Calculated properties

Zr<sub>5</sub>Si<sub>3</sub>/Si(001), with interfacial Ti / r2SCAN / interfacial energy 0.67 J m-2
YOF(0001) on Ag<sub>2</sub>SO<sub>4</sub>(001) / r²SCAN+rVV10 / work of separation per unit area 0.57 J m-2 / closest atomic contact across the interface 2.25 Å / interface dipole -0.18 eV
AlGaN<sub>2</sub>(110) [wurtzite (10-10)]/LaCuO<sub>2</sub>(01-12) junction / r²SCAN+rVV10 with HSE06 band edges / ΔE<sub>v</sub> (film relative to the substrate) -0.36 eV / ΔE<sub>c</sub> (film relative to the substrate) 0.21 eV
Ga(100)/NaI(100) Schottky contact / r²SCAN+rVV10 with HSE06 band edges (remark: this method failed a lab check: a barrier's change between two metals on one substrate) / Schottky barrier height for electrons 2.56 eV / Schottky barrier height for holes 1.91 eV
amorphous Zn0.6Si0.4O1.4 on 4H-SiC / dielectric-dependent PBE0 (remark: a learned potential made the glass) / calculated E<sub>g</sub> of the dielectric 5.891 eV
Ga(001)/CaSO<sub>4</sub>(001) Schottky contact / r²SCAN+rVV10 with HSE06 band edges (remark: this method failed a lab check: a barrier's change between two metals on one substrate) / Schottky barrier height for electrons 3.60 eV / Schottky barrier height for holes 4.62 eV
LaPd<sub>3</sub>(110) on Cr<sub>3</sub>C<sub>2</sub>(001) / r²SCAN+rVV10 / work of separation per unit area 3.46 J m-2 / closest atomic contact across the interface 2.24 Å / work function of the film minus that of the substrate -0.63 eV
ZrSeS/WSSe vdW heterojunction / r²SCAN+rVV10 / E<sub>bind</sub> 15.64 meV/Å² / interfacial distance 3.481 Å / interface dipole 0.089 eV
HfGe<sub>2</sub>(010) on Ti<sub>3</sub>InN(100) / r²SCAN+rVV10 / work of separation per unit area 3.18 J m-2 / closest atomic contact across the interface 2.28 Å / work function of the film minus that of the substrate 0.20 eV
BaHf<sub>x</sub>Ti<sub>1−x</sub>O<sub>3</sub> (x = 0.5)–La<sub>x</sub>Y<sub>1−x</sub>ScO<sub>3</sub> (x = 0.5) heterointerface grown on BaHf<sub>0.5</sub>Ti<sub>0.5</sub>O<sub>3</sub>(001) / a dielectric-dependent hybrid with spin–orbit coupling (remark: this method failed a lab check: barrier for electrons) / ΔE<sub>c</sub> (second layer relative to the first layer) 1.944 eV
Ba<sub>3</sub>As<sub>2</sub>O<sub>8</sub>(0001) on CaMg<sub>2</sub>As<sub>2</sub>(0001) / r²SCAN+rVV10 / work of separation per unit area 0.55 J m-2 / closest atomic contact across the interface 2.08 Å / interface dipole -2.13 eV
Cl interstitial at the graded Si(001)/SiO<sub>2</sub> interface, 1.69×10¹⁴ per cm² / r2SCAN (remark: another sort of site lies lower; energies inside the insulator are largely the cost of charging the slab; a lone dopant may differ; an idealized interface; this method failed its lab check) / energy change on moving from the main interface site to an interstitial site in the bulk of silicon 2.32 eV / relative energy of the impurity substituting for O at the interface, referenced to the main interface site -0.25 eV / energy change on moving from the main interface site to an interstitial site in the interface 0.00 eV / energy of an interstitial in bulk SiO<sub>2</sub> relative to the main interface site 1.01 eV / energy at the O site in bulk SiO<sub>2</sub> relative to the main interface site 0.59 eV
crystalline Ta<sub>3</sub>Ir in contact with Al<sub>2</sub>O<sub>3</sub>, with 4.5 O/nm² at the interface / r2SCAN (remark: a learned potential made the glass; this method failed its lab check) / effective work function 4.213 eV
GaSb(100)/InP(100) junction, fit 2 / HSE06 (remark: this method missed its lab check) / ΔE<sub>c</sub> (film relative to the substrate) 0.32 eV
Fddd TiGe2(111) on I41/amd Sn(100) / r²SCAN+rVV10 / work of separation per unit area 1.11 J m-2 / closest atomic contact across the interface 2.74 Å / work function of the film minus that of the substrate 0.36 eV
YSb(100)/monoclinic HfZrO<sub>4</sub>(001) [ferroelectric hafnia (100)] Schottky contact / r²SCAN+rVV10 with HSE06 band edges (remark: this method failed a lab check: a barrier's change between two metals on one substrate) / Schottky barrier height for electrons 1.11 eV / Schottky barrier height for holes 4.61 eV
Zn(0001)/TiO2-terminated cubic perovskite-type SrTiO<sub>3</sub>(001) stack / r²SCAN+rVV10 (remark: this method failed a lab check: a work of adhesion's change between two substrates) / interface separation energy 0.69 J m-2 / W<sub>ad</sub> (capped at 2γ_metal) 0.69 J m-2
monoclinic MoO<sub>2</sub>(010) on TeO<sub>3</sub>(0001) / r²SCAN+rVV10 (remark: this method failed a lab check: work of separation) / work of separation per unit area 4.10 J m-2
ZrW<sub>2</sub>/6H-SiC(0001) / r2SCAN / interfacial energy 0.60 J m-2
Zr<sub>5</sub>Ge<sub>3</sub>/InGaP<sub>2</sub>(110) / r2SCAN / interfacial energy -0.10 J m-2
In/ZnTe(001) / r2SCAN / interfacial energy 0.13 J m-2
crystalline IrPt in contact with ZrO<sub>2</sub>, with 7 O/nm² at the interface / r²SCAN with HSE06 band edges (remark: a learned potential made the glass; doubtful) / Schottky barrier height for holes 1.68 eV
Fm-3m Co2FeSi(111) on P63/mmc MoTe2(0001) / r²SCAN+rVV10 (remark: this method failed a lab check: work of separation) / work of separation per unit area 1.57 J m-2
V<sub>3</sub>Pt/c-BN(001) / r2SCAN / interfacial energy 3.29 J m-2
IrO<sub>2</sub>/AlGaN<sub>2</sub>(0001) / r2SCAN / interfacial energy -2.37 J m-2
I4/mmm MoSi2(001) on Fm-3m YH2(111) / r²SCAN+rVV10 / work of separation per unit area 2.41 J m-2 / closest atomic contact across the interface 1.69 Å / work function of the film minus that of the substrate 1.71 eV
arsenic replacing silicon at the interface of C54 TiSi<sub>2</sub>(111) on Si(001), 1.12×10¹⁴ per cm² / HSE06 (remark: an idealized interface; the same calculation in r2SCAN failed its lab check) / E(Si site, interior of Si) − E(main interface site) 0.94 eV / energy for Si-site substitution in the third atomic layer of Si with respect to the main interfacial site 0.39 eV / energy on the substitutional site in the first atomic layer of Si relative to the main interface site 0.04 eV / layer-resolved impurity site energy, silicon site, atomic layer 2 of TiSi<sub>2</sub> (C54 phase), vs. main interface site 0.00 eV / site energy of the impurity at a bulk Si lattice site in C54-phase TiSi<sub>2</sub> with respect to the main interface site 0.32 eV
Pbam Ru5Si3(010) on Pm-3m BaZrO3(100) / r²SCAN+rVV10 / closest atomic contact across the interface 1.77 Å / interface dipole 1.29 eV
La<sub>2</sub>Zr<sub>2</sub>O<sub>7</sub>(110) on Ca<sub>2</sub>Ta<sub>2</sub>O<sub>7</sub>(110) / r²SCAN+rVV10 / work of separation per unit area 3.10 J m-2 / closest atomic contact across the interface 1.96 Å / interface dipole -1.04 eV
KNbO<sub>3</sub>–PbSnO<sub>3</sub> heterointerface grown on KNbO<sub>3</sub>(001) / a dielectric-dependent hybrid with spin–orbit coupling / ΔE<sub>v</sub> (first layer relative to the second layer) -0.380 eV / calculated bandgap of the first layer 2.889 eV / calculated bandgap of the second layer 3.180 eV
V<sub>3</sub>Pd/InGaAs<sub>2</sub>(001) / r²SCAN with HSE06 band edges (remark: this method failed its lab check) / Schottky barrier height for electrons 0.02 eV / Schottky barrier height for holes 0.50 eV
P63/mmc AuSn(10-10) on I-42d CuInS2(101) / r²SCAN+rVV10 (remark: this method failed a lab check: work of separation) / work of separation per unit area 0.87 J m-2